Calculated properties

formula	space group	system	functional	result
half-Heusler SnPdZr	-	-	optB88-vdW	computed Eg 0.5 eV
tetragonal Al2WTi3	No. 123	-	PET-MAD-S 1.6 (machine-learned potential)	lowest q = 0 optical phonon frequency ν_opt (minus sign if imaginary) 136.3 cm⁻¹
HfPtNiZn	F-43m	-	DFT-HSE06	V/N 15 Å³ per atom
wurtzite BP	-	under uniaxial strain of +1.6% in the [11-20] direction	DFT-r2SCAN	mean transverse strain ε_trans -0.132 %